{"formula": "ZrTe2 contact to ML ZrSe2", "xc": "r2SCAN+rVV10 with HSE06 band edges", "remark": "this method failed a lab check: a barrier's change between two contacts, against spectra", "electron Schottky barrier [eV]": 0.258, "hole Schottky barrier [eV]": 0.784}